| compound | space group | system | functional | remark | result |
|---|---|---|---|---|---|
| orthorhombic dimolybdenum carbide (Mo$_{2}$C) | Pbcn, No. 60 | ζ-Fe$_{2}$N-type, a shortest and b longest, slip plane (100), shear direction [001], other stresses zero | RPBE | - | true shear stress τ at γ = 1.4% 2.33 GPa; true shear stress τ at γ = 3.5% 5.77 GPa; true shear stress τ at γ = 7% 11.1 GPa; true shear stress τ at γ = 10.5% 15.7 GPa; true shear stress τ at γ = 14% 19.1 GPa; true shear stress τ at γ = 15.8% 19.9 GPa |
| cubic sodium chloride (NaCl) | Fm$\bar{3}$m, No. 225 | under (111)[11$\bar{2}$] shear, all other stress components relaxed | r²SCAN | past the first instability in r2SCAN | true shear stress τ at γ = 49% 5.01 GPa |
| cubic cobalt disilicide (CoSi$_{2}$) | Fm$\bar{3}$m, No. 225 | fluorite structure, (110)[001] shear, other stress components relaxed | r²SCAN | the structure may change to another form before the highest stress; past the first instability in r2SCAN | true shear stress τ at γ = 14.9% 9.44 GPa; true shear stress τ at γ = 15.8% 9.43 GPa; true shear stress τ at γ = 16.6% 9.69 GPa; true shear stress τ at γ = 17.5% 10.4 GPa; true shear stress τ at γ = 21% 13.8 GPa; true shear stress τ at γ = 24.5% 17.0 GPa |
| ScN | Fm-3m | in shear on (110) along [1-10], other stresses relaxed | r²SCAN | past the first instability in r2SCAN | true shear stress τ at γ = 28% 23.1 GPa; true shear stress τ at γ = 31.5% 22.6 GPa; true shear stress τ at γ = 35% 21.9 GPa |
| InP | F-43m | ordered alloy with N on 1 of 8 P sites, neutral In8P7N cell of symmetry F-43m, in shear on (111) along [11-2], other stresses relaxed | PBEsol | - | true shear stress τ at γ = 1.4% 0.34 GPa; true shear stress τ at γ = 3.5% 0.80 GPa; true shear stress τ at γ = 7% 1.51 GPa; true shear stress τ at γ = 10.5% 2.10 GPa; true shear stress τ at γ = 14% 2.59 GPa; true shear stress τ at γ = 17.5% 2.96 GPa |
| tetragonal titanium dioxide (TiO$_{2}$) | I4$_{1}$/amd, No. 141 | anatase, [100] shear on (011) under otherwise stress-free conditions | PBEsol | - | true shear stress τ at γ = 1.4% 0.83 GPa; true shear stress τ at γ = 3.5% 2.04 GPa; true shear stress τ at γ = 7% 4.08 GPa; true shear stress τ at γ = 10.5% 6.09 GPa; true shear stress τ at γ = 12.2% 6.96 GPa; true shear stress τ at γ = 13.1% 7.30 GPa |
| cubic cadmium sulphide (CdS) | F$\bar{4}$3m, No. 216 | under (111)[1$\bar{1}$0] shear, all other stress components relaxed | RPBE | - | true shear stress τ at γ = 42% 2.58 GPa |
| CoAl | Pm-3m | in shear on (001) along [100], other stresses relaxed | PBEsol | - | true shear stress τ at γ = 1.4% 2.13 GPa; true shear stress τ at γ = 3.5% 5.31 GPa; true shear stress τ at γ = 7% 10.4 GPa; true shear stress τ at γ = 10.5% 15.2 GPa; true shear stress τ at γ = 14% 19.4 GPa; true shear stress τ at γ = 17.5% 23.0 GPa |